Computed values

According to PBEsol, Ni₂GaP (#14) has a bulk modulus B0 of 162 GPa. At the r2SCAN level, CaTiIrGa (#216) shows a bulk modulus B0 of 133 GPa. At the PBEsol level, ScTiAg4 (P4/mmm) shows a bulk modulus B0 of 118 GPa. At the PET-OMat-S (machine-learned potential) level, Mo₂W₂Pd₇Pt (#25) shows a bulk modulus B0 of 218 GPa.